- Hf4Zr2Se7S5, sheet: HSE03 (remark: doubtful: it includes the strain energy of another functional's geometry) E_mix (reference: Hf2ZrS6 and Hf2ZrSe6 sheets of the same type) -1.063 meV per atom